We ran HISS on Sb substituting for Si in ThSi2-type YSi2 (space group I41/amd) (1 in 36) and found that its average DOS within approximately ±0.4 eV of the Fermi level is 0.307 states/eV per atom.

We ran r2SCAN+SOC on Ge_Ga (5-fold site) in Ga3ZnLa (space group I4mm) (1 in 15) and found that its average DOS within approximately ±0.4 eV of the Fermi level is 0.260 states/eV per atom.

When Si_Ge in Ir2Ti3Ge3 (space group P-62m) (1 in 9) is calculated with r2SCAN+D3(BJ), the average DOS within approximately ±0.4 eV of the Fermi level is 0.564 states/eV per atom.

We ran DFT (r2SCAN) on Sc2AsSb (space group C2/m) and found that its average DOS within approximately ±0.4 eV of the Fermi level is 0.169 states/eV per atom.